When a B atom (bonded to 3 F, and to O of the surface) of intact adsorbed BF3 on clean m-HfO2(001) (θ = 0.95 nm⁻²) is calculated with HSE06 ΔSCF on r2SCAN+rVV10 geometries (remark: not checked against measurements; the surface is metastable, as it has a lower form; partly dissociated, with a bond stretched by over 18%; at best metastable, as a reacted form is lower; a bond of the surface opens), the core-level B 1s binding-energy shift (relative to B bonded to 3 F in gaseous BF3) is -2.81 eV. We ran PBEsol ΔSCF on r2SCAN+rVV10 geometries on a B atom (bonded to 3 F, and to N of the surface) of intact adsorbed BF3 on silicon (100) surface (2×1) whose dimers each carry one hydrogen atom and one NH2 group, with all the groups on the same side of the row (θ = 0.85 nm⁻²) (remark: not checked against measurements) and found that its core-level B 1s binding-energy shift (relative to B bonded to 3 F in gaseous BF3) is -4.78 eV. We ran HSE06 ΔSCF on r2SCAN geometries on N replacing O paired with B replacing Mg (NO–BMg) in magnesium monoxide (charge -2, atom: B with 1 N at 1.34 Å and 4 Mg at 2.50 to 2.51 Å, part of the defect) (remark: such values missed their lab check, which had only other elements) and found that its core-level B 1s binding-energy shift (relative to B on Mg's site at charge +1) is -6.59 eV. When a B atom (in BCl2; bonded to 2 Cl, and to C of the surface) of reacted BCl3 (split into BCl2 (on C and Si) and Cl (on Si)) on 4H-SiC slab with a bare (11-20) face (θ = 0.93 nm⁻²) is calculated with HSE06 ΔSCF on r2SCAN+rVV10 geometries (remark: not checked against measurements; other products may be lower; less sure, as electrons probably drifted into a level that the hole pulls down), the core-level B 1s binding-energy shift (relative to B bonded to 3 Cl in gaseous BCl3) is -2.75 eV. When B on Ga's site next to interstitial Li in wurtzite GaN (P63mc) (charge +1, atom: B with 4 N at 1.58 to 1.78 Å and 1 Li at 2.11 Å, part of the defect) is calculated with r2SCAN ΔSCF (remark: such values missed their lab check, which had only other elements), the core-level B 1s binding-energy shift (relative to B on Ga's site at charge 0) is 0.58 eV, the initial-state part of the B 1s shift (relative to B on Ga's site at charge 0) is 0.63 eV and the final-state (screening) part of the B 1s shift (relative to B on Ga's site at charge 0) is -0.05 eV.